Calculated properties

Crystal	Space group	Case	Theory	Remark	Result	expt.
PdCo2	P63/mmc	-	PBEsol	doubtful: it includes the strain energy of another functional's geometry	formation energy from the elements 0.25 eV/atom	-
α-cristobalite SiO2	P41212	(100) surface, 7.5 Å film	r²SCAN+rVV10	-	electron affinity (EA) 1.78 eV	SiO2 (amorphous): electron affinity 0.9 eV (298 K)
ScTaO4 (scandium tantalum oxide)	#65	Hf-on-Ta substitution, under -3% of biaxial strain in the (100) plane ({110} on the underlying tetragonal axes), 1 in 4	PBEsol	-	lattice parameter a 6.646 Å; b lattice parameter 6.788 Å; lattice parameter c 3.019 Å; mean dopant-site bond length (CN = 6) 2.036 Å; relative change in volume per atom 0.811 %	-
Bi2Sb2SeTe5	-	Sn substituting for Sb in a sheet, 1 in 4	PBEsol+D3(BJ)	doubtful	work function 4.97 eV	-
W-Cr compound W6Cr7	#166	-	r2SCAN	-	density of states within about 0.4 eV of the Fermi energy 0.972 states/eV per atom	-
H2NiSO5	C2/c	neutral H vacancy, 36-atom cell	PBE	-	average nearest-neighbor outward relaxation at the defect site 0.143 Å; maximum displacement of a host atom from its unrelaxed position 0.215 Å	-
Ga4AlAs5 (gallium aluminum arsenide)	#8	neutral vacancy on the Ga sublattice (site 1 of 4), 30-atom cell	LDA	-	theoretical width of the largest electronic gap close to E_F 0.686 eV; theoretical electronic gap between occupied and empty levels 0.000 eV	Al0.2Ga0.8As (alloy, F-43m): band gap 1.7 eV (film, host layers of quantum well solar cell)
B2 CoFe(110) surface	#221	9.9 Å film	LDA	doubtful	spin polarization near the Fermi level -55.68 %	-
InGaP2 (indium gallium phosphide)	#156	(11-20) facet, 10.0 Å film	LAK	-	electron affinity (EA) 3.68 eV	-
SnSiO4(100) surface	#31	4.4 Å film	PBEsol+D3(BJ)	doubtful: the gap is so narrow that the bands may be crossed or inverted	theoretical E_g^dir 0.097 eV	-
PtSb2 (platinum antimonide)	#164	(11-20) facet, 7.9 Å film	PBEsol	-	theoretical VBM–CBM gap 0.00 eV	bulk PtSb2 (Pa-3): band gap 0.11 eV (single crystal, thermal gap, resistivity)
Mg2CdZn3O6 (magnesium cadmium zinc oxide)	#156	-	LDA	doubtful: it includes the strain energy of another functional's geometry	formation energy from the elements -1.99 eV/atom	-
Cs-Au-Sn compound Cs4Au7Sn2	#166	Bi-on-Sn substitution, 1 in 4	r2SCAN	-	density of states within about 0.4 eV of the Fermi energy 0.288 states/eV per atom	-
Ga2O3 (gallium oxide)	#148	(11-20) facet, 7.6 Å film	PBE	-	theoretical E_g^dir 2.111 eV	bulk Ga2O3 (β, C2/m): smallest direct gap 4.9 eV (ARPES)
rutile VO2	-	-	PBE	-	formation energy from the elements -2.29 eV/atom	formation enthalpy -713 kJ/mol (tetragonal)
TaNbC2 (tantalum niobium carbide)	#123	(110) facet, 4.5 Å film	PBEsol	-	average nearest-neighbour interatomic distance 2.130 Å; slab thickness between the outermost nuclei 2.269 Å; minimum atomic pair distance r_min 2.112 Å	-